Simulation summary

Formula & Symmetry & Functional & Remark & Compression modulus [GPa] \\
\hline
WSn2S2Se4 & P3m1 & r2SCAN+rVV10 & - & 38 \\
TiMo2B4 & Immm & PET-OMAD-S (machine-learned potential) & - & 264 \\
tetragonal TiSe & P4/mmm, #123 & r²SCAN & - & 124 \\
cubic Zr$_3$MgP & Pm$\bar{3}$m, #221 & LDA & - & 105 \\
trigonal VZr$_3$P$_4$ & P3m1, #156 & PBEsol & - & 152 \\
tetragonal Au$_2$Sc$_2$Sr$_3$O$_5$Se$_2$ & I4/mmm, #139 & MACE-MPA-0 (machine-learned potential) & - & 88 \\
hexagonal YTeF & P6$_3$mc, #186 & PBEsol+D3(BJ) & - & 67 \\
tetragonal Ga$_2$LiNaS$_4$ & I$\bar{4}$, #82 & PET-OMAD-S (machine-learned potential) & - & 40 \\
Al2AsSb & P-4m2 & PET-OMAD-S (machine-learned potential) & - & 58 \\
A15 PtCr$_3$ & - & r²SCAN & - & 283 \\
cubic NbAlO$_4$ & F$\bar{4}$3m, #216 & optB88-vdW & - & 90 \\
tetragonal SnZnMn & P4/nmm, #129 & SevenNet-0 (machine-learned potential) & not the ground state & 60 \\